Calculated properties

Te substituting for Sb (next to 4 Al) in GaAl4Sb5 [Cm] (1 in 15) was studied in mBJ, where its calculated largest energy gap near the Fermi level equals 1.412 eV and its calculated energy gap between occupied and unoccupied states equals 0.000 eV. When Al0.8Ga0.2Sb (alloy, F-43m) is measured, the band gap is 1.49 eV (300 K, cast ingot, p-type 8.6e17 to 2.8e18 cm-3, optical).